Computed values

crystal	symmetry	system	theory	formation energy [eV]
Sr2FeO3F	I4mm	neutral F vacancy, 28-atom cell, from the pure elements	PBEsol	5.75
BiKSSe	R3m, no. 160	neutral sulfur vacancy (VS), 28-atom supercell, elemental reference states	r²SCAN	2.51
FePt3Ni2	Cmmm	neutral Ni-on-Pt antisite (next to 2 Fe, 6 Ni and 4 Pt), 36-atom cell, from the pure elements	PET-OMat-S (machine-learned potential)	0.29
MnGaAl	P42/mmc	neutral Ga vacancy, 24-atom cell, from the pure elements	r²SCAN	2.51